tetragonal La2MnRh4As3 in P-4m2 by DFT-r2SCAN => 5d-projected electron count per La site in the occupied bands 2.2, lanthanum 5d band centre (filled states only, Fermi level at zero) -2.84 eV, 4f-projected electron count per La site in the occupied bands 0.2, lanthanum 4f band centre (filled states only, Fermi level at zero) -2.08 eV, 3d-projected electron count per Mn site in the occupied bands 5.5, manganese 3d band centre (filled states only, Fermi level at zero) -3.15 eV
monoclinic C8H7BrO3 in P21/c by r2SCAN+rVV10 => 2p-projected electron count per C site in the occupied bands 2.6, DOS-weighted average of E − E_VBM over occupied C 2p states -5.25 eV, 1s-projected electron count per H site in the occupied bands 0.6, DOS-weighted average of E − E_VBM over occupied H 1s states -5.93 eV, 2p-projected electron count per O site in the occupied bands 4.5, DOS-weighted average of E − E_VBM over occupied O 2p states -4.51 eV
tetragonal LaTiSn in P4/nmm by DFT-r2SCAN => 5s-projected electron count per Sn site in the occupied bands 1.4, tin 5s band centre (filled states only, Fermi level at zero) -7.32 eV, 5p-projected electron count per Sn site in the occupied bands 3.2, tin 5p band centre (filled states only, Fermi level at zero) -1.97 eV
Heusler YPd2Sn by DFT-r2SCAN => 5p-projected electron count per Sn site in the occupied bands 2.9, tin 5p band centre (filled states only, Fermi level at zero) -3.06 eV
rhombohedral ThPuP2 in R-3m by DFT-r2SCAN => 3p-projected electron count per P site in the occupied bands 3.6, phosphorus 3p band centre (filled states only, Fermi level at zero) -2.88 eV
tetragonal Ba2MgZn3Ge4 in P-4m2 by DFT-r2SCAN => 4p-projected electron count per Ge site in the occupied bands 3.8, germanium 4p band centre (filled states only, Fermi level at zero) -2.27 eV
monoclinic Rb2BaSn2Te4 in C2/m by r2SCAN+rVV10 => 5p-projected electron count per Sn site in the occupied bands 2.2, 5s-projected electron count per Te site in the occupied bands 1.8, DOS-weighted average of E − E_VBM over occupied Te 5s states -10.59 eV, 5p-projected electron count per Te site in the occupied bands 4.8, DOS-weighted average of E − E_VBM over occupied Te 5p states -1.92 eV
orthorhombic VRhAu in Cmcm by DFT-r2SCAN => 3d-projected electron count per V site in the occupied bands 3.9, vanadium 3d band centre (filled states only, Fermi level at zero) -2.07 eV, 4d-projected electron count per Rh site in the occupied bands 8.3, rhodium 4d band centre (filled states only, Fermi level at zero) -2.99 eV, 5d-projected electron count per Au site in the occupied bands 9.7, gold 5d band centre (filled states only, Fermi level at zero) -4.55 eV